DFT results

crystal & case & functional & remark & shortest bond length N-C [Å] & longest bond length N-C [Å] & bond length N-Hf [Å] & height above the adsorbate-free surface's top heavy atom [Å] \\
\hline
hydroxylated α-Al2O3(0001) (5.1 terminal OH/nm², 5.1 bridging OH/nm²) & N atom (in C9H24HfN3; bonded to 2 C and Hf; one of 3 alike) of the adsorbed product of the step O-H* + Hf(NEtMe)4 → O-Hf(NEtMe)3* + HNEtMe, surface coverage 0.73 nm⁻² & r2SCAN+rVV10 & the product may have lower forms & 1.45 & 1.46 & 2.02 & 2.4 \\